Calculated properties

DFT (r2SCAN) gives Cs2ReF7 in C2/c a volume magnetization μ0M of 0.13 T.